Calculated properties

a search for hops corrected in HSE06 (with a learned potential, which alone relaxed some or all structures) gives Cl₂InTl (Fm3̄m, cubic) (ion: Cl, by: vacancy, directions: 3) (remark: here with no correction for the supercell's size) a migration barrier for Cl by vacancies in all three directions, by HSE06 of 0.03 eV.